Computed values

Q: What does optB88-vdW give for germanium telluride [F-43m, #216]?
A: The energy relative to the rock-salt phase is 264.6 meV/atom.

Task: estimate the optB88-vdW result for germanium monosulfide [P6_3/mmc, #194] (remark: doubtful: it includes the strain energy of another functional's geometry).
Answer: energy relative to the rock-salt phase 88.27 meV/atom